Calculated properties

Crystal  Symmetry  Theory  Result  experimental value
orthorhombic Cs2AgI3 (cesium silver iodide)  Pnma  r2SCAN+rVV10  interband spacing to the next-higher band at the electron band edge 0.54 eV; minimum energy spacing between the highest and second-highest valence bands near the band edge 0.00 eV; lowest hole effective mass in any crystal direction 2.22 mₑ; hole effective mass in the heaviest direction 4.96 mₑ; splitting between the spin-up and spin-down valence band maxima 0.00 eV; splitting between the top two valence bands at the VBM 0.06 eV  -
Cd4ZnS5  R3m  DFT-r2SCAN  interband spacing to the next-higher band at the electron band edge 1.23 eV; minimum energy spacing between the highest and second-highest valence bands near the band edge 0.00 eV; lowest hole effective mass in any crystal direction 0.76 mₑ; hole effective mass in the heaviest direction 3.44 mₑ; splitting between the spin-up and spin-down valence band maxima 0.00 eV; splitting between the top two valence bands at the VBM 0.00 eV  -
orthorhombic BiGaO3 (bismuth gallium oxide)  Cmc21  DFT-r2SCAN  interband spacing to the next-higher band at the electron band edge 0.19 eV; minimum energy spacing between the highest and second-highest valence bands near the band edge 0.16 eV; lowest hole effective mass in any crystal direction 1.83 mₑ; hole effective mass in the heaviest direction 4.74 mₑ; splitting between the spin-up and spin-down valence band maxima 0.00 eV; splitting between the top two valence bands at the VBM 0.38 eV  -
orthorhombic CSi  Pnma  DFT-r2SCAN  interband spacing to the next-higher band at the electron band edge 0.18 eV; minimum energy spacing between the highest and second-highest valence bands near the band edge 0.00 eV; lowest hole effective mass in any crystal direction 0.65 mₑ; hole effective mass in the heaviest direction 2.72 mₑ; splitting between the spin-up and spin-down valence band maxima 0.00 eV; splitting between the top two valence bands at the VBM 0.02 eV  CSi (6H, P63mc): hole mass = 1 m_e (p-type, Hall measurements)
GaAl3Ge4As4O24  P-3  r2SCAN+rVV10  interband spacing to the next-higher band at the electron band edge 1.08 eV; minimum energy spacing between the highest and second-highest valence bands near the band edge 0.04 eV; lowest hole effective mass in any crystal direction 0.74 mₑ; hole effective mass in the heaviest direction 10.39 mₑ; splitting between the spin-up and spin-down valence band maxima 0.00 eV; splitting between the top two valence bands at the VBM 0.15 eV  -
trigonal KO6Rb3Te2  P-3  r2SCAN+rVV10  interband spacing to the next-higher band at the electron band edge 1.13 eV; minimum energy spacing between the highest and second-highest valence bands near the band edge 0.18 eV; lowest hole effective mass in any crystal direction 1.35 mₑ; hole effective mass in the heaviest direction 4.65 mₑ; splitting between the spin-up and spin-down valence band maxima 0.00 eV; splitting between the top two valence bands at the VBM 0.40 eV  -
monoclinic B2BaBiKO6  C2/m  r2SCAN+rVV10  interband spacing to the next-higher band at the electron band edge 0.77 eV; minimum energy spacing between the highest and second-highest valence bands near the band edge 0.00 eV; lowest hole effective mass in any crystal direction 0.60 mₑ; hole effective mass in the heaviest direction 14.55 mₑ; splitting between the spin-up and spin-down valence band maxima 0.00 eV; splitting between the top two valence bands at the VBM 0.20 eV  -
orthorhombic MgZnO2 (magnesium zinc oxide)  Cmmm  r2SCAN+rVV10  interband spacing to the next-higher band at the electron band edge 4.06 eV; minimum energy spacing between the highest and second-highest valence bands near the band edge 0.00 eV; lowest hole effective mass in any crystal direction 1.83 mₑ; hole effective mass in the heaviest direction 14.31 mₑ; splitting between the spin-up and spin-down valence band maxima 0.00 eV; splitting between the top two valence bands at the VBM 0.13 eV  -
Cd(OH)Cl  P63mc  r2SCAN+rVV10  interband spacing to the next-higher band at the electron band edge 2.24 eV; minimum energy spacing between the highest and second-highest valence bands near the band edge 0.00 eV; lowest hole effective mass in any crystal direction 1.84 mₑ; hole effective mass in the heaviest direction 3.30 mₑ; splitting between the spin-up and spin-down valence band maxima 0.00 eV; splitting between the top two valence bands at the VBM 0.00 eV  -
trigonal Ca4Bi2O9 (calcium bismuth oxide)  P-3c1  DFT-r2SCAN  interband spacing to the next-higher band at the electron band edge 0.62 eV; minimum energy spacing between the highest and second-highest valence bands near the band edge 0.00 eV; lowest hole effective mass in any crystal direction 2.63 mₑ; hole effective mass in the heaviest direction 5.11 mₑ; splitting between the spin-up and spin-down valence band maxima 0.00 eV; splitting between the top two valence bands at the VBM 0.11 eV  -
cubic GeHfO6PbSr  F-43m  DFT-r2SCAN  interband spacing to the next-higher band at the electron band edge 1.87 eV; minimum energy spacing between the highest and second-highest valence bands near the band edge 0.00 eV; lowest hole effective mass in any crystal direction 1.32 mₑ; hole effective mass in the heaviest direction 1.32 mₑ; splitting between the spin-up and spin-down valence band maxima 0.00 eV; splitting between the top two valence bands at the VBM 0.62 eV  -
rhombohedral La6O12Xe  R-3  r2SCAN+rVV10  interband spacing to the next-higher band at the electron band edge 0.94 eV; minimum energy spacing between the highest and second-highest valence bands near the band edge 0.75 eV; lowest hole effective mass in any crystal direction 1.40 mₑ; hole effective mass in the heaviest direction 2.46 mₑ; splitting between the spin-up and spin-down valence band maxima 0.00 eV; splitting between the top two valence bands at the VBM 0.98 eV  -
orthorhombic ClGaI2V  Cmcm  r2SCAN+rVV10  interband spacing to the next-higher band at the electron band edge 0.18 eV; minimum energy spacing between the highest and second-highest valence bands near the band edge 0.00 eV; lowest hole effective mass in any crystal direction 1.02 mₑ; hole effective mass in the heaviest direction 2.29 mₑ; splitting between the spin-up and spin-down valence band maxima 1.22 eV; splitting between the top two valence bands at the VBM 0.12 eV  -
trigonal SrSnF6 (strontium tin fluoride)  P-31c  DFT-r2SCAN  interband spacing to the next-higher band at the electron band edge 0.95 eV; minimum energy spacing between the highest and second-highest valence bands near the band edge 0.00 eV; lowest hole effective mass in any crystal direction 41.83 mₑ; splitting between the spin-up and spin-down valence band maxima 0.00 eV; splitting between the top two valence bands at the VBM 0.00 eV  -
orthorhombic La2ThHfO7 (lanthanum thorium hafnium oxide)  Cmcm  r2SCAN+rVV10  interband spacing to the next-higher band at the electron band edge 0.47 eV; minimum energy spacing between the highest and second-highest valence bands near the band edge 0.00 eV; lowest hole effective mass in any crystal direction 2.61 mₑ; hole effective mass in the heaviest direction 3.46 mₑ; splitting between the spin-up and spin-down valence band maxima 0.00 eV; splitting between the top two valence bands at the VBM 0.12 eV  -
orthorhombic GeO2  Pbca  r2SCAN+rVV10  interband spacing to the next-higher band at the electron band edge 2.67 eV; minimum energy spacing between the highest and second-highest valence bands near the band edge 0.00 eV; lowest hole effective mass in any crystal direction 1.36 mₑ; hole effective mass in the heaviest direction 7.31 mₑ; splitting between the spin-up and spin-down valence band maxima 0.00 eV; splitting between the top two valence bands at the VBM 0.03 eV  -
monoclinic FO4STl  C2/c  r2SCAN+rVV10  interband spacing to the next-higher band at the electron band edge 1.60 eV; minimum energy spacing between the highest and second-highest valence bands near the band edge 0.09 eV; lowest hole effective mass in any crystal direction 1.95 mₑ; hole effective mass in the heaviest direction 9.35 mₑ; splitting between the spin-up and spin-down valence band maxima 0.00 eV; splitting between the top two valence bands at the VBM 0.16 eV  -
tetragonal AsHoO4  I41/a  r2SCAN+rVV10  interband spacing to the next-higher band at the electron band edge 1.74 eV; minimum energy spacing between the highest and second-highest valence bands near the band edge 0.00 eV; lowest hole effective mass in any crystal direction 2.57 mₑ; hole effective mass in the heaviest direction 8.08 mₑ; splitting between the spin-up and spin-down valence band maxima 0.00 eV; splitting between the top two valence bands at the VBM 0.00 eV  -
tetragonal Cs5HI4  P4/m  r2SCAN+rVV10  interband spacing to the next-higher band at the electron band edge 0.02 eV; minimum energy spacing between the highest and second-highest valence bands near the band edge 1.12 eV; lowest hole effective mass in any crystal direction 3.07 mₑ; hole effective mass in the heaviest direction 7.90 mₑ; splitting between the spin-up and spin-down valence band maxima 0.00 eV; splitting between the top two valence bands at the VBM 1.42 eV  -
monoclinic F2GaO8S2Tl  P21/c  r2SCAN+rVV10  interband spacing to the next-higher band at the electron band edge 0.58 eV; minimum energy spacing between the highest and second-highest valence bands near the band edge 0.03 eV; lowest hole effective mass in any crystal direction 2.10 mₑ; hole effective mass in the heaviest direction 8.62 mₑ; splitting between the spin-up and spin-down valence band maxima 0.00 eV; splitting between the top two valence bands at the VBM 0.14 eV  -
rhombohedral GaVCl3 (gallium vanadium chloride)  R3c  r2SCAN+rVV10  interband spacing to the next-higher band at the electron band edge 0.32 eV; minimum energy spacing between the highest and second-highest valence bands near the band edge 0.01 eV; lowest hole effective mass in any crystal direction 6.41 mₑ; hole effective mass in the heaviest direction 8.89 mₑ; splitting between the spin-up and spin-down valence band maxima 0.00 eV; splitting between the top two valence bands at the VBM 0.05 eV  -
orthorhombic Mg2ZnS3 (magnesium zinc sulfide)  Cmc21  DFT-r2SCAN  interband spacing to the next-higher band at the electron band edge 1.05 eV; minimum energy spacing between the highest and second-highest valence bands near the band edge 0.00 eV; lowest hole effective mass in any crystal direction 0.81 mₑ; hole effective mass in the heaviest direction 2.39 mₑ; splitting between the spin-up and spin-down valence band maxima 0.00 eV; splitting between the top two valence bands at the VBM 0.05 eV  -
cubic AlGeLaO6Sr  F-43m  DFT-r2SCAN  interband spacing to the next-higher band at the electron band edge 0.69 eV; minimum energy spacing between the highest and second-highest valence bands near the band edge 0.00 eV; lowest hole effective mass in any crystal direction 1.71 mₑ; hole effective mass in the heaviest direction 1.71 mₑ; splitting between the spin-up and spin-down valence band maxima 0.00 eV; splitting between the top two valence bands at the VBM 0.00 eV  -
rhombohedral B4O12Sc3Tl  R32  r2SCAN+rVV10  interband spacing to the next-higher band at the electron band edge 3.78 eV; minimum energy spacing between the highest and second-highest valence bands near the band edge 0.13 eV; lowest hole effective mass in any crystal direction 4.95 mₑ; hole effective mass in the heaviest direction 7.03 mₑ; splitting between the spin-up and spin-down valence band maxima 0.00 eV; splitting between the top two valence bands at the VBM 0.22 eV  -
hexagonal DyH3O3  -  r2SCAN+rVV10  interband spacing to the next-higher band at the electron band edge 1.90 eV; minimum energy spacing between the highest and second-highest valence bands near the band edge 0.69 eV; lowest hole effective mass in any crystal direction 0.64 mₑ; hole effective mass in the heaviest direction 2.25 mₑ; splitting between the spin-up and spin-down valence band maxima 0.00 eV; splitting between the top two valence bands at the VBM 0.79 eV  -
Li2TeO4  Pbcn  r2SCAN+rVV10  interband spacing to the next-higher band at the electron band edge 0.89 eV; minimum energy spacing between the highest and second-highest valence bands near the band edge 0.05 eV; lowest hole effective mass in any crystal direction 1.54 mₑ; hole effective mass in the heaviest direction 10.75 mₑ; splitting between the spin-up and spin-down valence band maxima 0.00 eV; splitting between the top two valence bands at the VBM 0.38 eV  -
trigonal AsGaGeO6  P312  r2SCAN+rVV10  interband spacing to the next-higher band at the electron band edge 4.06 eV; minimum energy spacing between the highest and second-highest valence bands near the band edge 0.25 eV; lowest hole effective mass in any crystal direction 0.88 mₑ; hole effective mass in the heaviest direction 12.1 mₑ; splitting between the spin-up and spin-down valence band maxima 0.00 eV; splitting between the top two valence bands at the VBM 0.61 eV  -
tetragonal Ag8Cs2Na2O20Rb3V5  I-42m  r2SCAN+rVV10  interband spacing to the next-higher band at the electron band edge 0.06 eV; minimum energy spacing between the highest and second-highest valence bands near the band edge 0.25 eV; lowest hole effective mass in any crystal direction 2.63 mₑ; splitting between the spin-up and spin-down valence band maxima 0.00 eV; splitting between the top two valence bands at the VBM 0.40 eV  -
GeSi2O6  C2/c  r2SCAN+rVV10  interband spacing to the next-higher band at the electron band edge 2.23 eV; minimum energy spacing between the highest and second-highest valence bands near the band edge 0.22 eV; lowest hole effective mass in any crystal direction 1.75 mₑ; hole effective mass in the heaviest direction 4.60 mₑ; splitting between the spin-up and spin-down valence band maxima 0.00 eV; splitting between the top two valence bands at the VBM 0.42 eV  -
GaClF2  P4/ncc  DFT-r2SCAN  interband spacing to the next-higher band at the electron band edge 1.41 eV; minimum energy spacing between the highest and second-highest valence bands near the band edge 0.00 eV; lowest hole effective mass in any crystal direction 1.33 mₑ; hole effective mass in the heaviest direction 15.39 mₑ; splitting between the spin-up and spin-down valence band maxima 0.00 eV; splitting between the top two valence bands at the VBM 0.00 eV  -
Mg9Zn2O10(OH)F  P2/m  r2SCAN+rVV10  interband spacing to the next-higher band at the electron band edge 0.25 eV; minimum energy spacing between the highest and second-highest valence bands near the band edge 0.00 eV; lowest hole effective mass in any crystal direction 2.17 mₑ; splitting between the spin-up and spin-down valence band maxima 0.00 eV; splitting between the top two valence bands at the VBM 0.00 eV  -
rhombohedral B2O6SnZn  R-3  r2SCAN+rVV10  interband spacing to the next-higher band at the electron band edge 3.11 eV; minimum energy spacing between the highest and second-highest valence bands near the band edge 0.25 eV; lowest hole effective mass in any crystal direction 1.41 mₑ; hole effective mass in the heaviest direction 3.86 mₑ; splitting between the spin-up and spin-down valence band maxima 0.00 eV; splitting between the top two valence bands at the VBM 0.51 eV  -